Computed values

Formula, System, Theory, Remark, (+1/-1) charge transition level below the CBM [eV], (+1/-1) charge transition level above the VBM [eV]
substitutional nitrogen impurity (N_O) in low-density (4.75 g cm⁻³) amorphous InGaZnO₄, "at an O site originally bonded to Ga at 1.83 Å, Zn at 2.00 Å, In at 2.06 Å", HISS, "a learned potential made the glass; not checked against measurements, and a related check on crystals missed; one site in one model", 1.28, 2.27